Formula & Symmetry & Method & Result & experiment \\
\hline
Bi15CuTi15MoO56 & C2 & r2SCAN meta-GGA & density ρ 7.21 g cm⁻³; energy relative to competing phases 24 meV/atom; atomisation energy per atom 5.47 eV per atom & - \\
LaRuSi & P4/nmm & r2SCAN meta-GGA & magnetic moment per atom 0.00 μ_B/atom & - \\
B2F4 & P21/c & r2SCAN+rVV10 & density ρ 2.17 g cm⁻³; energy relative to competing phases 139 meV/atom; atomisation energy per atom 5.19 eV per atom & density 1.92 g/cm³ (monoclinic, calculated from unit cell) \\
Ni7CuGe4 & Pm & r2SCAN meta-GGA & bulk modulus B0 180 GPa & - \\